First-principles data

Crystal & Space group & Case & Functional & Remark & Formation energy [eV] \\
\hline
spinel iron chromium sulfide & - & neutral point defect S_i, pure-element reservoirs, 28-atom supercell & MACE-MPA-0 (machine-learned potential) & - & 1.22 \\
rock-salt indium nitride & Fm-3m, #225 & neutral point defect C_i, In-rich limit, 32-atom supercell & MACE-MPA-0 (machine-learned potential) & - & 2.88 \\
GeSi3O8 & C2 & neutral Si vacancy (site 2 of 2), 24-atom cell, from the pure elements & r2SCAN & - & 16.63 \\
ordered Mg0.25Zn0.75O & P3m1, #156 & neutral point defect V_Zn (site 1 of 3), pure-element reservoirs, 32-atom supercell & PBE & - & 5.42 \\
CdZn5O6 & P3m1 & neutral O vacancy (site 1 of 6), 36-atom cell, from the pure elements & SevenNet-0+D3(BJ) (machine-learned potential) & - & 3.95 \\
Si3CO8 & C2, #5 & neutral point defect H_i, pure-element reservoirs, 24-atom supercell & PBE & doubtful: it includes the strain energy of another functional's geometry & 1.42 \\
GaAl5Sb6 & Pm, #6 & neutral point defect V_Sb (site 5 of 6), pure-element reservoirs, 24-atom supercell & PBEsol & - & 3.22 \\
ScZnInO4 & R3m, #160 & neutral point defect Zn_i, pure-element reservoirs, 28-atom supercell & PBEsol & - & 3.27 \\
ordered Hf0.5Zr0.5O2 & Pmmn, #59 & neutral point defect Zr_Hf, pure-element reservoirs, 48-atom supercell & MACE-MPA-0 (machine-learned potential) & - & 0.59 \\
ordered Zr0.5Ti0.5Si2 & F222, #22 & neutral point defect V_Si (next to 9 Si, 3 Ti and 2 Zr), pure-element reservoirs, 36-atom supercell & PBE & - & 2.14 \\
D019 yttrium trialuminide & - & neutral point defect V_Al, Y-rich limit, 24-atom supercell & PBEsol & - & 1.10 \\
ordered Mg0.5Zn0.5O & Cm, #8 & neutral point defect V_O (next to 3 Mg and 1 Zn), -2% biaxial (10-10) strain, 32-atom supercell, elemental reference states & SCAN & doubtful: it includes the strain energy of another functional's geometry & 5.92 \\
ordered GaSe0.75S0.25 & P3m1, #156 & neutral point defect Se_S, pure-element reservoirs, 32-atom supercell & PBE+D3(BJ) & doubtful & 0.28 \\
rock-salt scandium arsenide & - & neutral point defect Sc_As, As-rich limit, 32-atom supercell & PBEsol & - & 7.53 \\
ordered Ga0.5Al0.5As0.75Sb0.25 & R3m, #160 & neutral point defect Al_Ga (next to 4 As), pure-element reservoirs, 32-atom supercell & PW91 & doubtful: it includes the strain energy of another functional's geometry & -0.34 \\
AlBAs2 & R3m, #160 & neutral point defect V_As (next to 1 B), pure-element reservoirs, 28-atom supercell & PBE & doubtful: it includes the strain energy of another functional's geometry & 0.67 \\
β-cristobalite silica & I-42d, #122 & neutral point defect V_Si, in-plane strain: +1% biaxial, plane: (001), cell size: 24 atoms, μ_O at the O-rich limit & MACE-MPA-0 (machine-learned potential) & - & 7.25 \\
ordered MoSe0.5Te1.5 & P3m1, #156 & neutral point defect V_Se, pure-element reservoirs, 24-atom supercell & vdW-DF & doubtful: it includes the strain energy of another functional's geometry & 2.89 \\
epsilon-iron monosilicide & - & neutral point defect V_Si, Si-rich limit, 32-atom supercell & PBEsol & - & 3.37 \\
Ga2S2Te & I41md, #109 & neutral point defect V_S, pure-element reservoirs, 30-atom supercell & PET-OMat-S+D3(BJ) (machine-learned potential) & - & 2.28 \\
3R-MoS2 & R3m & neutral Mo vacancy, under -1% of biaxial strain in the (0001) plane, 36-atom cell, Mo-rich & PET-OMat-S (machine-learned potential) & doubtful: it includes the strain energy of another functional's geometry & 6.13 \\
In2Te3 & Immm & neutral Te vacancy (site 1 of 4), 30-atom cell, In-rich & PBE & - & 0.36 \\
titanium orthosilicate & I-4, #82 & neutral point defect Li_i, pure-element reservoirs, 24-atom supercell & PBE & - & -0.02 \\
K4ZnP2 & R-3m, #166 & neutral point defect Zn_P, pure-element reservoirs, 28-atom supercell & MACE-MPA-0 (machine-learned potential) & - & 2.34 \\
Ba2Pd7Hg3O14 & C2/m, #12 & neutral point defect V_O (site 5 of 5), pure-element reservoirs, 26-atom supercell & r2SCAN & - & 1.91 \\
ScZnGaO4 & R3m & neutral Ga vacancy, 28-atom cell, from the pure elements & LDA & - & 9.00 \\
chalcopyrite AgGaS2 & I-42d & neutral Ag-on-Ga antisite, 32-atom cell, from the pure elements & PBE & doubtful & 2.84 \\
gallium(II) sulfide & R-3m, #166 & neutral point defect V_S, in-plane strain: +2.4% biaxial, plane: (0001), cell size: 52 atoms, μ_S at the S-rich limit & PBEsol+D3 & doubtful: it includes the strain energy of another functional's geometry & 3.46 \\
ordered Ga0.5Al0.5P0.5As0.5 & R3m, #160 & neutral point defect As_Al, pure-element reservoirs, 28-atom supercell & PBEsol & - & 2.53 \\
kesterite copper zinc silicon selenide & - & neutral point defect Zn_Si, pure-element reservoirs, 32-atom supercell & PBE & doubtful: it includes the strain energy of another functional's geometry & 0.28 \\
Ba3ZrSnO7 & I4mm, #107 & neutral point defect V_O (next to 1 Sn and 1 Zr), pure-element reservoirs, 24-atom supercell & PBEsol & - & 4.68 \\
ordered ZnS0.5Se0.25Te0.25 & R3m, #160 & neutral point defect V_Se, pure-element reservoirs, 32-atom supercell & LDA & doubtful: it includes the strain energy of another functional's geometry & 3.97 \\